compound  space group  system  method  remark  result
a-InGaZnO (In:Ga:Zn = 1:3:6)  -  defect-free, melt-quenched sample 4  HSE06 ΔSCF on r²SCAN geometries  such values missed their lab check; a learned potential made the glass  shift in the average binding-energy separation (O 1s minus In 3d) with respect to crystalline In2O3 0.33 eV; change in mean [BE(O 1s) − BE(Ga 2p)] vs. crystalline β-Ga2O3 -0.17 eV; shift in the average binding-energy separation (O 1s minus Zn 2p) with respect to crystalline ZnO -0.22 eV
the reaction Ru(cymene)(chd)* + O* → Ru(cyclo[CH2CHCHCHCHCH])(cymene)* + OH* on Ru(10-11)  -  chd: 1,3-cyclohexadiene, cymene: p-cymene  RPBE//rev-vdW-DF2  this method puts whole depositions too far uphill  reaction energy for separately adsorbed reactants and products -1.55 eV
β-Si3N4  P6_3/m  vacancy–titanium defect pair (V_N–Ti_Si), charge -2, spin 1/2, on the N site with 3 Si at a mean 1.74 Å, about Cs symmetry, nucleus: Si with 4 N at 1.67 to 1.76 Å, 3.2 Å from the atom with the most spin, mean of 2 alike  HSE06  the isotropic part lacks core polarization  ²⁹Si A-tensor principal component of least magnitude -6.79 MHz; intermediate-magnitude principal value of the ²⁹Si hyperfine tensor -6.88 MHz; largest-magnitude principal value of the ²⁹Si hyperfine tensor -8.50 MHz
clean Si(001)-(2×1) with a top layer of Ge  -  reaction BH3(g) → BH2* + H* (dissociative adsorption) at the two atoms of one dimer (bare Ge and bare Ge), cell cross-section 2.36 nm² parallel to the surface  HSE06-D3(BJ)//r²SCAN+rVV10  r2SCAN+rVV10 missed its lab check on barriers  ΔE‡ (from the adsorbed state) 0.13 eV; transition state energy with respect to the isolated reactants -1.36 eV; ΔE‡_rev 0.11 eV
the reaction AlH2F* → AlHF* + H* on Al/Rh-terminated RhAl(110)  -  -  RPBE//rev-vdW-DF2  -  activation barrier relative to the adsorbed reactant 0.02 eV; TS energy vs. gas-phase reactant -2.56 eV
amorphous HfO2 film surface with an areal OH density of 6.7/nm²  -  reaction O-H* + MoO2Cl2 → O-MoO2Cl* + HCl at a full inhibitor layer of butanethiol (bound by BuSH + OH* → C4H9S* + H2O; 3.3 per nm²), supercell area 1.19 nm², p_gas = 10 Pa  transition-state theory on r²SCAN+rVV10  not checked against measurements; from a constrained structure, not a true saddle; one patch of a glass that a learned potential made; the top may be a constrained point on the way into the layer; with estimated vibrations  lg(A/s⁻¹) for the forward reaction of the adsorbed reactant, T = 400 °C 13.7; log10(k/s⁻¹) from the adsorbed state at 400 °C 5.3
alpha-quartz SiO2  -  phosphorus at the oxygen position, charge 0, spin 1/2, about C1 symmetry, nucleus: P with 2 Si at 2.16 to 2.17 Å, part of the defect and with the most spin  DD-PBE0 on HSE06 geometries  the isotropic part lacks core polarization  isotropic ³¹P hyperfine coupling constant 160 MHz; b(³¹P) (A∥ = a + 2b) 284 MHz
the reaction Ir(C2H4)2(Cp)* → Ir(C2H4)2* + (Cp)* on Al/Ir-terminated IrAl(110)  -  -  harmonic transition-state theory on optB88-vdW//rev-vdW-DF2  the same calculation in rev-vdW-DF2 missed its lab check on barriers; the path may rise further; a lower path, on which other bonds change too, may exist; only an estimate, as no saddle converged  log10 of the forward rate constant in s⁻¹ at 200 °C -3.9; log10 of the forward rate constant in s⁻¹ at 300 °C -1.2; log10 of the forward rate constant in s⁻¹ at 400 °C 0.7; 300 °C reverse rate constant per site at unit coverages, log10(k/s⁻¹) -17.6; log10 of the fraction of gas-phase collisions with the surface that lead to reaction at 300 °C -12.8
SiClI3/CoSi(100) with mixed Co/Si termination  -  -  detailed balance with unit sticking on rev-vdW-DF2  this method missed its lab check on binding energies; an adsorbate has partly split  log10 of the rate constant for desorption in s⁻¹ at 200 °C -13.0; log10 of the rate constant for desorption in s⁻¹ at 300 °C -7.8; log10 of the rate constant for desorption in s⁻¹ at 400 °C -4.1
anatase TiO2 with 6 Zr for Ti in 8 formula units  -  one quasi-random cell, stress-free, space group P-1, the ideal anatase cell's axes a ≤ b  r²SCAN+rVV10  not checked against measurements; from finite fields, so perhaps 2-3% low  optical relative permittivity parallel to a 4.61; b-axis optical permittivity 4.64; c-axis electronic dielectric constant 4.36
InGaZnO4  P2/m  S on O's site, Ga and Zn ordered in rows, charge 0, on the O site with 1 Ga at 1.94 Å and 3 In at 2.21 to 2.23 Å, atom: Ga with 4 O at 1.91 to 1.93 Å and 1 S at 2.23 Å, 2.2 Å from the defect  r²SCAN ΔSCF  such values missed their lab check, which had only other elements  Ga 2p core-level shift relative to the perfect crystal 0.05 eV; Ga 2p initial-state CLS vs. defect-free bulk 0.25 eV; core-hole screening component of the gallium 2p XPS chemical shift vs. the defect-free crystal -0.20 eV
c-Si (Fd-3m) at a substitutional Bi doping level of 3.9×10²⁰ cm⁻³ (atomic fraction 0.781%)  -  periodic neutral impurities, r2SCAN lattice of the undoped host, spin-orbit coupling neglected  r²SCAN  not checked against measurements  free electrons per dopant 1
CCHCHCHCCC(a) → CCCHCHCCC(a) + H(a) on the Mo(110) facet  -  -  r²SCAN+rVV10//rev-vdW-DF2  the same calculation in rev-vdW-DF2 missed its lab check; the barrier may be far too high, as the path may not begin at the reactant's lowest pose  activation barrier relative to the adsorbed reactant 0.48 eV
orthorhombic Hf0.5Zr0.5O2 between W(001) electrodes with 6.0 more O per nm²  -  O atom (bonded to 1 W at 2.02 Å and 2 Hf at 2.11 to 2.32 Å; 1.7 Å into the orthorhombic Hf0.5Zr0.5O2 from the electrode's outer plane that the polarization points away from) in a stack  PBEsol ΔSCF on r²SCAN geometries  atoms' shifts narrowly missed their lab check; one small model of the interface; the stack has a lower, rebuilt form; the oxide's binding energies are probably too high  O 1s core-electron binding energy (CEBE) from the Fermi level, with one-line calibration to experiment 530.25 eV
gaseous ZnEt(NEt2)⁺  -  doublet, cation of: (diethylamido)(ethyl)zinc  ωB97X-D3(BJ)  -  zero-point energy correction 5.519 eV
gas-phase dissociative electron attachment e⁻ + Mo(NtBu)2(NH2)2 → Mo(NtBu)(NH2)2⁻ + NtBu  -  -  r²SCAN-D4//ωB97X-D3(BJ)  not checked against measurements  E_th (thermochemical, 0 K) 4.26 eV
Ag  Fm-3m  oxygen diffusing interstitially, in 1 bar H2O + 1 bar H2, dilute limit assumed, compound phases excluded  RPBE + harmonic transition-state theory on rescaled r²SCAN geometries and vibrations  the same calculation in r2SCAN missed its lab check on diffusivities  log₁₀ of the permeability Φ (atoms m⁻¹ s⁻¹) at 100 °C -21.1; log₁₀ of the permeability Φ (atoms m⁻¹ s⁻¹) at 400 °C -2.4; log₁₀ of the permeability Φ (atoms m⁻¹ s⁻¹) at 800 °C 6.3
polar orthorhombic (Pca21) HfO2 with Si on 6.25% of the cation sites  -  (001) film, +1% epitaxial strain, one Hf30Si2O64 SQS supercell  GGA-PBEsol  not checked against measurements; the polar phase is strongly distorted  mean static relative permittivity at constant strain 25.5; static relative permittivity ε_r along the film normal at constant strain 27.1; mean optical dielectric constant 5.01; static dielectric constant for E ∥ a (long axis), clamped cell 19.9; static dielectric constant along b at fixed strain 29.4; static k value along the polar c axis at fixed strain 27.1
gaseous NiF2  -  -  ωB97M-V//PBE0-D3(BJ)  -  ground-state spin multiplicity 3
isolated neutral O–Pb atom pair  -  lowest electronic state found, relative to the separated-atom limit  scalar-relativistic ωB97M-V  not checked against measurements; lacks spin-orbit coupling, which matters here  pair potential V(r) at r = 0.9 Å 126.7 eV; pair potential V(r) at r = 1 Å 79.40 eV; pair potential V(r) at r = 1.1 Å 48.47 eV; pair potential V(r) at r = 1.2 Å 27.71 eV; pair potential V(r) at r = 1.3 Å 14.36 eV; pair potential V(r) at r = 1.4 Å 5.940 eV
w-GaN:Sc with Sc at 25% of cation sites  -  (0001) thin film, in-plane biaxial strain 0%, one Ga36Sc12N48 quasirandom supercell, homogeneous ferroelectric switching along the path through the planar h-BN-like configuration  r²SCAN  -  spontaneous polarisation along c, taken as half the switched charge 121.1 μC/cm²
a Si dangling bond (backed by three C) near the interface of Al2O3 on 4H-SiC(0001)  -  0.8 Å into the 4H-SiC from interface 1, the Si face, (0001), of 4H-SiC against Al2O3, total charge 0, reaction: Si• + H2O → Si-OH + H  HISS  one path at one site in one model; an end point may not be fully relaxed; the path dips below its end; not checked against measurements  E_FS − E_IS -0.48 eV
TiN(100) (clean surface)  -  surface Ti atom (bonded to 5 N, and to F of the adsorbate; level with the adsorbate-free surface's top heavy atom; Ti-N 2.03 to 2.24 Å, Ti-adsorbate F 2.03 Å; one of 2 alike) beside intact adsorbed WF6, at a coverage of 0.86/nm²  r²SCAN ΔSCF on r²SCAN+rVV10 geometries  its lab check passed, but had no case like this  Ti 2p3/2 core-level shift with respect to the substrate line 0.37 eV; initial-state term of ΔE_B(Ti 2p3/2) relative to the substrate line 0.48 eV; final-state contribution to the Ti 2p3/2 core-level shift relative to the substrate peak -0.11 eV
thermal ALD process for RuAl with RuH2(PF3)4 as the first precursor and Al(CH3)3 as the second reactant on Al-terminated RuAl(100)  -  doses: 10 Pa for 2 s then 100 Pa for 10 s, with 5 s purges  a mean-field microkinetic model on RPBE//rev-vdW-DF2 (worse than guessing on published processes)  this model missed its lab check; growth from the precursor alone may be false; no growth of RuAl; that may be false, as this functional puts deposition too far uphill; the co-reactant alone keeps depositing its own metal; not yet steady  net growth per cycle of aluminum at a deposition temperature of 400 °C 0.093 atoms/nm²; net growth per cycle of ruthenium at a deposition temperature of 400 °C 0.00 atoms/nm²
Al7BN8  Cm  tin at the boron position, alloy with ordered site occupancies  r²SCAN with HSE06 band edges  the host's gap may be too narrow; this method missed its lab check  (+/-) thermodynamic transition level above the valence band edge 3.89 eV; (+/-) thermodynamic transition level below the conduction band edge 1.20 eV
bare TiO2 anatase (101)  -  reaction Ti* + 4 Hacac(g) → Ti vacancy holding 4 H + Ti(acac)4(g) at a top Ti atom (originally bonded to 5 O), simulation cell with a 1.55 nm² cross-section parallel to the surface  RPBE//r²SCAN+rVV10  r2SCAN+rVV10 missed its lab check on which materials etch  overall reaction energy per atom removed 1.09 eV
substitutional H on the Se site in freestanding GaSe monolayer  -  -  dielectric-dependent range-separated hybrid r²SCAN  such values missed their lab check  (+/0) thermodynamic transition level above the valence band edge 1.81 eV; (+/0) thermodynamic transition level below the conduction band edge 1.92 eV; charge-state transition energy E(+1/0) on the absolute vacuum scale -4.98 eV; (0/-) thermodynamic transition level above the valence band edge 2.01 eV; (0/-) thermodynamic transition level below the conduction band edge 1.73 eV; charge-state transition energy E(0/-1) on the absolute vacuum scale -4.79 eV
Ta-site V in amorphous Ta4N5  -  site-averaged  RPBE on r²SCAN geometries  not checked against measurements; a learned potential made the glass; some hops differ from the host atom's; sites were chosen for an easy hop of the host's atom  solute–vacancy binding energy for an adjacent Ta vacancy (positive = attraction) -0.29 eV; activation energy of the vacancy hop relative to that of Ta itself (difference in barriers minus vacancy binding) -0.05 eV
dissociation of adsorbed H2O into adsorbed OH and adsorbed H on the Ru/Si-terminated (110) surface of CsCl-type RuSi  -  -  rev-vdW-DF2  -  d_TS(O-H), breaking bond 1.31 angstrom; abs(ν_imag) at the TS, rigid slab 1293 1/cm; q_Bader(ads) at the TS -0.42 e; ΔZPE‡ (forward) -0.17 eV
interstitial H in amorphous In-Ga-Zn-O with an In:Ga:Zn atomic ratio of 3:1:1  -  averaged over sites, Fermi level at E_C, chemical potential from ½H2  HISS  a learned potential made the glass; not checked against measurements; some of its traps are shallow in r2SCAN, and may ionise in a larger cell  energy required to form the defect in charge state -1 0.64 eV
alpha-Al2O3  R-3c  interstitial carbon, charge +3, spin 1/2, about C1 symmetry, nucleus: Al with 6 O at 1.83 to 2.05 Å, 2.36 Å from the atom with the most spin  DD-PBE0 on HSE06 geometries  a lower, rearranged state exists; the isotropic part lacks core polarization  a_iso(²⁷Al) -12.5 MHz; axial hyperfine coupling constant b of ²⁷Al with A∥ = a + 2b 0.98 MHz
aqueous cleavage of the Si-O bond of SiF3-OSi(CH3)3 (a cluster model of a silylated oxide or low-k film) by water  -  +3 explicit H2O, pure H2O, associative  ωB97M-V/C-PCM//B3LYP-D4  this method missed its lab check  Gibbs free energy of the reactant complex relative to the separated reactants at 25 °C 29.2 kJ/mol; Gibbs energy of the first transition state relative to the separated reactants (2 Si-O bonds form, 25 °C) 79.8 kJ/mol; relative Gibbs energy of intermediate 1 (adduct, 25 °C, separated reactants = 0) 40.2 kJ/mol; free energy of the second transition state (Si–O bond breaking and hydrogen transfer) with respect to the isolated reactants at 25 °C 60.9 kJ/mol; Gibbs energy ΔG of the 2nd intermediate (addition complex) relative to the infinitely separated reactants at 25 °C 39.8 kJ/mol; ΔG(separated reactants → H-transfer TS3) at 25 °C 37.9 kJ/mol